Simulation summary

MnAg2Au (I-4m2) by r2SCAN meta-GGA → plasma frequency 5.87 eV, rms Fermi velocity 8.22 ×10⁵ m/s, resistivity times mean free path 12.1 ×10⁻¹⁶ Ω m², lowest plasma frequency 5.77 eV, highest plasma frequency 6.07 eV, resistivity times mean free path along best axis 11.4 ×10⁻¹⁶ Ω m²
C18H18N8Pd (P-1) by r²SCAN with spin–orbit coupling → valence spin splitting 0.00 meV, valence spin splitting coefficient α 0.00 eV Å, conduction spin splitting 0.00 meV, conduction spin splitting coefficient α 0.00 eV Å
La2Pt4Zn3Ga (P-4m2) by r2SCAN meta-GGA → states at the Fermi level 0.46 per eV per atom
CaSn2S5 (Pmmn) by r²SCAN+rVV10 (remark: elastically unstable) → elastic constant (C11) 92.0 GPa, elastic constant (C12) 14.6 GPa, elastic constant (C13) 10.4 GPa, elastic constant (C22) 26.1 GPa, elastic constant (C23) 4.0 GPa, elastic constant (C33) 48.8 GPa
Ag2MnAsS4 (I-4) by r2SCAN meta-GGA → states at the Fermi level 0.019 per eV per atom
Ce11Ni4In9 (Cmmm) by r2SCAN meta-GGA → nearest neighbours (Ce–Ni) 2.84 Å, nearest neighbours (Ni–In) 2.93 Å, nearest neighbours (Ce–In) 3.25 Å
Rb4CuCd3F12 (I4/mmm) by r²SCAN+U → volume 16 Å³ per atom
AgPb5Br12 (C2/m) by r²SCAN+rVV10 → electrons per atom (filled shells, Ag 4d) 9.6, band centre from the valence band top (filled shells, Ag 4d) -3.16 eV, electrons per atom (filled shells, Pb 6s) 2.0, band centre from the valence band top (filled shells, Pb 6s) -6.45 eV, electrons per atom (filled shells, Pb 6p) 1.4, electrons per atom (filled shells, Br 4p) 5.4
Cs2NaMg2H7 (I4/mmm) by r²SCAN with spin–orbit coupling → valence spin splitting 0.00 meV, valence spin splitting coefficient α 0.00 eV Å, conduction spin splitting 0.00 meV, conduction spin splitting coefficient α 0.00 eV Å
NaLiTl2Cl8 (I-4) by r²SCAN+rVV10 → mean Bader basin volume (Na) 9.5 Å³, mean Bader basin volume (Li) 4.3 Å³, mean Bader basin volume (Tl) 19.7 Å³, mean Bader basin volume (Cl) 31.0 Å³
LaC2BrO6 (C2/c) by r2SCAN meta-GGA → electron mass (at 15° from the normal to the ab plane) 3.4 m_e, electron mass (at 15° from a) 24 m_e, electron mass (along b) 30 m_e
Ca4Bi2O9 (P-3c1) by r2SCAN meta-GGA → mean Bader basin volume (Ca) 12.0 Å³, mean Bader basin volume (Bi) 13.6 Å³, mean Bader basin volume (O) 15.7 Å³
Rb2MgUTe4 (P2/m) by r²SCAN+rVV10 → site moments (U) 2.22 μB
Ni2PtS6 (C2/m) by r²SCAN+rVV10 → bulk modulus 48 GPa
RbCrMo2O8 (P-3m1) by r²SCAN+U → mean spins with what they induce (Cr) 3 μB
K2IrH2F8 (P21/c) by r2SCAN meta-GGA → field gradient Vzz (K) -1.10 ×10²¹ V/m², field gradient's asymmetry (K) 0.27, quadrupole coupling size (K) 1.60 MHz, highest NQR line (K) 0.811 MHz, field gradient Vzz (H) 2.78 ×10²¹ V/m², field gradient's asymmetry (H) 0.02
Sr3AgSn2 (Pnma) by r2SCAN meta-GGA → resistivity times mean free path along worst axis 87.2 ×10⁻¹⁶ Ω m²
YAu2Ga (R-3m) by r2SCAN meta-GGA → mean Bader basin volume (Y) 14.5 Å³, mean Bader basin volume (Au) 24.9 Å³, mean Bader basin volume (Ga) 16.1 Å³
C9H13NO5 (P-1) by r²SCAN+rVV10 → hole mass (at 3° from b) 4.1 m_e, hole mass (at 7° from c) 22 m_e, hole mass (at 4° from the normal to the bc plane) 38 m_e
Ba2Zn3Sn (Fmmm) by r2SCAN meta-GGA → shear modulus 19.8 GPa, Young's modulus 50.0 GPa, Poisson ratio 0.26, density 5.40 g/cm³, hydrostatic bulk modulus 34.8 GPa, universal anisotropy index 0.32
Hf2ZnSi2 (C2/m) by r2SCAN meta-GGA → interband ε2 (0.5 eV) 66, interband ε2 (0.75 eV) 46, interband ε2 (1 eV) 38, interband ε2 (1.25 eV) 31, interband ε2 (1.5 eV) 26, interband ε2 (2 eV) 21
Ca4ZrTi3Ge4O20 (P-1) by r2SCAN meta-GGA → shear modulus 62.2 GPa, Young's modulus 158 GPa, Poisson ratio 0.27, density 4.23 g/cm³, hydrostatic bulk modulus 108 GPa, universal anisotropy index 1.4
LaPdAl4Ge2 (R-3m) by r2SCAN meta-GGA → calculated band gap 0.0 eV
La4Ir2Sn (Cmcm) by r2SCAN meta-GGA → mean Bader basin volume (La) 25.4 Å³, mean Bader basin volume (Ir) 33.7 Å³, mean Bader basin volume (Sn) 44.8 Å³